First-principles data

The (010) surface of PdNiSn4 in P21/c (10.4 Å film) was studied in HSE03 (remark: doubtful: it includes the strain energy of another functional's geometry), where its surface formation energy equals 0.66 J/m^2. Within DFT (PBEsol), a (10-10) slab of LiGaPb₂O₆ in No. 162 (d_slab = 4.7 Å) is found to have a surface formation energy of 1.41 J/m^2. A (100) slab of SrMgPdGe₂ in No. 119 (d_slab = 6.4 Å) was studied in DFT (PBEsol), where its surface formation energy equals 1.10 J/m^2. Within hybrid DFT (HSE06), a (001) slab of MnAu₆Ag₂ in No. 12 (d_slab = 16.4 Å) (remark: doubtful: it includes the strain energy of another functional's geometry) is found to have a surface formation energy of 1.01 J/m^2. A (010) slab of Ba₃Au₄Cu₂ in No. 12 (d_slab = 6.9 Å) was studied in DFT (r2SCAN), where its surface formation energy equals 0.73 J/m^2. Within DFT-LDA, the (101) surface of Mg2Y3Sc in P4/mmm (3.5 Å film) (remark: doubtful: it includes the strain energy of another functional's geometry) is found to have a surface formation energy of 1.27 J/m^2. Within hybrid DFT (HSE06), the (11-20) surface of Hf3ZrC2Sn2 in P3m1 (5.0 Å film) (remark: doubtful: it includes the strain energy of another functional's geometry) is found to have a surface formation energy of 2.16 J/m^2. A (001) slab of LiO₂ in No. 205 (d_slab = 9.6 Å) was studied in HISS (remark: doubtful: it includes the strain energy of another functional's geometry), where its surface formation energy equals -2.08 J/m^2. Within PET-OMat-S+D3(BJ) (machine-learned potential), the (010) surface of BaCuBiTe3 in P21/m (4.4 Å film) is found to have a surface formation energy of 0.46 J/m^2. The (11-20) surface of Zr2S in P-3m1 (10.6 Å film) was studied in DFT (r2SCAN), where its surface formation energy equals 1.76 J/m^2. A (101) slab of Nb₅Ir₄Pd in No. 123 (d_slab = 5.6 Å) was studied in SOGGA (remark: doubtful: it includes the strain energy of another functional's geometry), where its surface formation energy equals 3.20 J/m^2. The (010) surface of LiPoO2Br in P21/m (4.1 Å film) was studied in DFT (PBEsol), where its surface formation energy equals 0.37 J/m^2.